Tl5InO4 [C2/m] by r2SCAN+rVV10 -> In 5p orbital occupancy per atom 0.8, occupied In 5p band centre relative to the VBM -3.67 eV, O 2p orbital occupancy per atom 4.9, occupied O 2p band centre relative to the VBM -2.48 eV